First-principles data

Q: What does PET-OMAD-S (machine-learned potential) give for CsLaAsCl in R3m, no. 160?
A: The bulk elastic modulus is 27 GPa.

Q: What does MACE-MPA-0 (machine-learned potential) give for PdPtSi2 in Pmn21, no. 31?
A: The bulk elastic modulus is 165 GPa.

Task: estimate the PBEsol+D3(BJ) result for RbAgS in P4/nmm, no. 129.
Answer: bulk elastic modulus 42 GPa

Task: estimate the DFT-PBEsol result for NaLiS in P63/mmc, no. 194.
Answer: bulk elastic modulus 33 GPa

Q: What does DFT-PBEsol give for CsY2CuS4 in Cmcm?
A: The bulk elastic modulus is 59 GPa.

Q: What does DFT (r2SCAN) give for CaMgGe in F-43m, no. 216?
A: The bulk elastic modulus is 45 GPa.

Task: estimate the PET-OMat-S (machine-learned potential) result for L12 PtNi3 in Pm-3m, no. 221 (in the unit cell of MnNi3).
Answer: bulk elastic modulus 285 GPa

Q: What does MACE-MPA-0 (machine-learned potential) give for NbReGe2Si2 in Cm?
A: The bulk elastic modulus is 174 GPa.

Task: estimate the MACE-MPA-0 (machine-learned potential) result for Cs2InBiCl6 in P4/mmm.
Answer: bulk elastic modulus 20 GPa

Q: What does MACE-MPA-0+D3(BJ) (machine-learned potential) give for zinc-blende GaSb in F-43m?
A: The bulk elastic modulus is 54 GPa.
When it is measured, the bulk modulus is 56.4 GPa (single crystal, 298 K, from single-crystal elastic constants).

Task: estimate the MACE-MPA-0 (machine-learned potential) result for CrMnPGe in Cm, no. 8 (remark: doubtful: it relaxed to a cell whose proportions differ from the given one's by over 8%).
Answer: bulk elastic modulus 73 GPa

Q: What does rigid-ion Morse (force field) give for Mg4GeSiO8 in F-43m?
A: The bulk elastic modulus is 174 GPa.

Q: What does PET-MAD-S 1.6+D3(BJ) (machine-learned potential) give for HfSiSe in P4/nmm, no. 129?
A: The bulk elastic modulus is 101 GPa.

Task: estimate the PBE+D3(BJ) result for VSnSe4 in P-3m1.
Answer: bulk elastic modulus 42 GPa

Q: What does DFT-PBEsol give for Pb2HfTiO6 in Fm-3m, no. 225?
A: The bulk elastic modulus is 184 GPa.

Task: estimate the PET-OMat-S (machine-learned potential) result for PbGe3 in P-6m2.
Answer: bulk elastic modulus 45 GPa

Q: What does SevenNet-l3i5 (machine-learned potential) give for Sn2Si3Ge5 in R3m, no. 160?
A: The bulk elastic modulus is 68 GPa.

Q: What does DFT-PBEsol give for Cd2STe in R3m?
A: The bulk elastic modulus is 49 GPa.

Q: What does PET-OMAD-S (machine-learned potential) give for PtGe in F-43m, no. 216?
A: The bulk elastic modulus is 113 GPa.

Q: What does DFT (r2SCAN) give for L12 LuAl3?
A: The bulk elastic modulus is 88 GPa.

Task: estimate the PET-OMat-S (machine-learned potential) result for Ge3C5 in P-43m, no. 215.
Answer: bulk elastic modulus 201 GPa

Q: What does MACE-MPA-0+D3(BJ) (machine-learned potential) give for AgScPt3O8 in R3m, no. 160?
A: The bulk elastic modulus is 145 GPa.

Q: What does MACE-MPA-0 (machine-learned potential) give for Ba3Fe2O5Se in P4/mmm, no. 123?
A: The bulk elastic modulus is 83 GPa.

Q: What does PET-OMAD-S (machine-learned potential) give for Mo2HfCN2 in P3m1, no. 156?
A: The bulk elastic modulus is 302 GPa.